Mg1 S3 Te1 Zn3 (Pm), neutral S vacancy (V_{S}) (site 3 of 3), vs. pure elements, 32 atoms/cell | hybrid DFT (HSE06) (remark: doubtful: it includes the strain energy of another functional's geometry) | formation energy: 3.87 eV
tetragonal manganese mononitride, Zn replacing Mn (Zn_{Mn}), 1 of 16 replaced | SevenNet-l3i5 (machine-learned potential) | substitution energy: 1.54 eV
C6 Hf4 Nb1 Ti1 (P3m1), Zr replacing Hf (Zr_{Hf}) (site 1 of 4), 1 of 16 replaced | hybrid DFT (HSE06) | density of states within about 0.4 eV of the Fermi level: 0.154 states/eV per atom
V8GaC4 (P-1), neutral C vacancy (site 1 of 2), 26-atom cell, from the pure elements | r²SCAN+D3(BJ)-ATM (remark: doubtful: it includes the strain energy of another functional's geometry) | formation energy: 2.59 eV
In1 Mg5 Rh4 (P4/mmm), neutral In vacancy (V_{In}), vs. pure elements, 40 atoms/cell | DFT (PBEsol) | formation energy: 0.93 eV
Ca1 Ge1 Mg1(100) surface (Pnma), 11.1 Å thick layer | HSE03+SOC | calculated band gap: 0.30 eV
Cl6 K2 S1 (C2/m) | DFT (r2SCAN) | formation energy: -1.15 eV per atom
Ac1 At3(0001) surface (P6₃/m), 12.3 Å thick layer | sX-LDA | ionization energy: 6.39 eV
C1 Ge4 Si1 (I4̄m2), neutral C vacancy (V_{C}), 30 atoms per supercell | GFN1-xTB (tight binding) | density of states within about 0.4 eV of the Fermi level: 0.343 states/eV per atom
Ag8 In3(100) surface (C2/m), 4.5 Å thick layer | r²SCAN+D3(BJ)-ATM+SOC | work function: 4.11 eV
stannite Cu₂CdSiTe₄ | MGGAC | calculated widest gap near the Fermi level: 1.202 eV | calculated gap between filled and empty levels: 1.202 eV
In5Ga2As7 (R3m) | DFT (r2SCAN) | lattice constant a: 4.233 Å | lattice constant c: 72.74 Å
Ag3 Na1 S2 Se2 Zr1 (Cmm2) | GAM | formation energy: -0.58 eV per atom
Ti3In (Pm-3m), Ge substituting for In, 1 in 8 | r²SCAN+SOC | substitution energy: -0.85 eV
F2 K3 Na1 O6 P2 (P3̄m1), neutral K vacancy (V_{K}) (6-fold site), vs. pure elements, 28 atoms/cell | vdW-DF-cx (remark: doubtful: it includes the strain energy of another functional's geometry) | formation energy: 5.73 eV
Ca1 La1 Zn1(110) surface (I4mm), 10.2 Å thick layer | SevenNet-l3i5 (machine-learned potential) | surface energy: 0.42 J/m²